First-principles data

crystal  method  remark  result
Ta2AlC (0001) (P63/mmc)/Ti2GaC (0001) (P63/mmc) stack  r²SCAN+rVV10  -  separation work 5.61 J/m2; minimum interfacial distance 2.95 Å; Φ(Ta2AlC) − Φ(Ti2GaC) 0.32 eV
Sr2Ge (100) (Pnma)/ScAlN2 (010) (Pmc21) [wurtzite (10-10)] stack  r²SCAN+rVV10  -  separation work 1.54 J/m2; minimum interfacial distance 2.57 Å; interface dipole barrier 0.14 eV
CuAlTe2 (110) (I-42d)/CdSnP2 (110) (I-42d) stack, coincidence cell 3  r²SCAN+rVV10  -  separation work 0.69 J/m2; minimum distance across the interface 2.27 Å; interface dipole potential step -0.13 eV
Bi (0001) bonded to YVO4 (100)  r²SCAN+rVV10  this method failed a lab check: a work of adhesion's change between two substrates  ideal work of separation (W_sep) 0.33 J/m2; work of adhesion Wad (at most 2γ_metal) 0.33 J/m2
Si (110) (Fd-3m)/Ca3SiO (100) (Pnma) stack  r²SCAN+rVV10  -  separation work 1.93 J/m2; minimum interfacial distance 2.23 Å; interface dipole barrier 2.78 eV
Cmcm TlI(111) on P4mm BaTiO3(110)  r²SCAN+rVV10  -  separation work 0.63 J/m2; minimum interfacial distance 2.71 Å; interface dipole barrier 0.15 eV
CuPd(110) on IrO2(101) (rutile structure)  r²SCAN+rVV10  -  ideal work of separation (W_sep) 2.20 J/m2; work of adhesion Wad (at most 2γ_metal) 2.20 J/m2; contact angle 83 deg; equilibrium interfacial distance d0 1.66 Å
Al (111) (Fm-3m)/MgF2 (100) (P42/mnm) stack  r²SCAN+rVV10  this method failed a lab check: work of separation  separation work 0.22 J/m2
GaBO3 (10-14) (R-3c)/BAs (110) (F-43m) stack  r²SCAN+rVV10  -  separation work 1.83 J/m2; minimum interfacial distance 1.43 Å; interface dipole barrier -0.22 eV
Pb(111) on Ca-ended CaSnO3(010) (orthorhombic perovskite structure)  r²SCAN+rVV10  this method failed a lab check: a work of adhesion's change between two substrates  ideal work of separation (W_sep) 0.58 J/m2; work of adhesion Wad (at most 2γ_metal) 0.58 J/m2; contact angle 76 deg
Cmcm NiB(010) on I4/mmm Sr4P2O(001)  r²SCAN+rVV10  this method failed a lab check: work of separation  separation work 1.12 J/m2
HgCdTe2 (100) (P-4m2) [zincblende (110)]/SrNb2O6 (010) (P21/c) stack  r²SCAN+rVV10  -  separation work 0.39 J/m2; minimum interfacial distance 2.35 Å; interface dipole barrier 0.49 eV
NiAl (110) (Pm-3m)/AuSn (10-11) (P63/mmc) stack  r²SCAN+rVV10  -  separation work 2.06 J/m2; minimum interfacial distance 2.49 Å; Φ(NiAl) − Φ(AuSn) 0.47 eV
Cd (0001) bonded to YF3 (010)  r²SCAN+rVV10  this method failed a lab check: a work of adhesion's change between two substrates  ideal work of separation (W_sep) 0.30 J/m2; work of adhesion Wad (at most 2γ_metal) 0.30 J/m2; contact angle 110 deg
TaNi3 (010) (Pmmn)/FeGa3 (001) (P42/mnm) stack  r²SCAN+rVV10  this method failed a lab check: work of separation  separation work 4.33 J/m2
Ni3Si (100) (Pm-3m)/TiSi2 (010) (Cmcm) stack  r²SCAN+rVV10  -  separation work 5.83 J/m2; minimum interfacial distance 2.26 Å; Φ(Ni3Si) − Φ(TiSi2) 0.74 eV
Zr (0001) (P63/mmc)/AlB2 (10-11) (P6/mmm) stack  r²SCAN+rVV10  -  separation work 4.05 J/m2; minimum interfacial distance 2.34 Å; Φ(Zr) − Φ(AlB2) -0.08 eV
Ni(001) on Y2SiO5(−111) (X2 oxyorthosilicate structure)  r²SCAN+rVV10  this method failed a lab check: a work of adhesion's change between two substrates  ideal work of separation (W_sep) 1.43 J/m2; work of adhesion Wad (at most 2γ_metal) 1.43 J/m2; contact angle 121 deg
SiO2 (001) (P41212)/ZrO2 (001) (P42/nmc) stack  r²SCAN+rVV10  -  separation work 2.95 J/m2; minimum interfacial distance 1.64 Å; interface dipole barrier 1.42 eV
LaNbO4 (110) (C2/c)/BaZnOS (010) (Cmcm) stack  r²SCAN+rVV10  -  separation work 0.70 J/m2; minimum interfacial distance 2.78 Å; interface dipole barrier -0.95 eV
La2O3 (0001) (P-3m1)/Te2O5 (001) (P21) stack  r²SCAN+rVV10  -  separation work 1.15 J/m2; minimum interfacial distance 1.92 Å; interface dipole barrier -1.76 eV
Im-3m Mo(110) on Pm-3m ScPt3(110)  r²SCAN+rVV10  -  separation work 4.99 J/m2; minimum interfacial distance 2.56 Å; Φ(Mo) − Φ(ScPt3) -0.30 eV
Ti2AlC (0001) (P63/mmc)/Pd13Te3 (111) (Fd-3m) stack  r²SCAN+rVV10  -  separation work 4.65 J/m2; minimum interfacial distance 2.61 Å; Φ(Ti2AlC) − Φ(Pd13Te3) 0.11 eV
CaTa4O11 (11-20) (P6322)/Ga2AsP (100) (P-4m2) [zincblende (110)] stack  r²SCAN+rVV10  -  separation work 0.82 J/m2; minimum interfacial distance 1.93 Å; interface dipole barrier -0.64 eV